Simulation summary

We ran DFT (r2SCAN) on CaGa3La2Pd4 (P-4m2, No. 115) and found that its resistivity–mean free path product along the worst axis is 41.0 ×10⁻¹⁶ Ω m².

We ran DFT (r2SCAN) on AuBa8Zn2 (C2/m, No. 12) and found that its resistivity–mean free path product along the worst axis is 53.7 ×10⁻¹⁶ Ω m² and its spin polarization P of the electric current is -7 %.

We ran DFT (r2SCAN) on Pd2Sc2Sn (R-3m, No. 166) and found that its resistivity–mean free path product along the worst axis is 176 ×10⁻¹⁶ Ω m².

When CaIn4Rh (Cmcm, No. 63) is calculated with DFT (r2SCAN), the resistivity–mean free path product along the worst axis is 22.3 ×10⁻¹⁶ Ω m².

We ran DFT (r2SCAN) on Ca3Ga2Pd2 (Pbcm, No. 57) and found that its resistivity–mean free path product along the worst axis is 64.6 ×10⁻¹⁶ Ω m².

When AlB2Ni8 (C2/m, No. 12) is calculated with DFT (r2SCAN), the resistivity–mean free path product along the worst axis is 14.2 ×10⁻¹⁶ Ω m².

We ran DFT (r2SCAN) on Eu2Pt3Si5 (Ibam, No. 72) and found that its resistivity–mean free path product along the worst axis is 33.6 ×10⁻¹⁶ Ω m².

We ran DFT (r2SCAN) on MgFe3Rh4 (R-3m) and found that its resistivity–mean free path product along the worst axis is 25.3 ×10⁻¹⁶ Ω m² and its spin polarization P of the electric current is 89 %.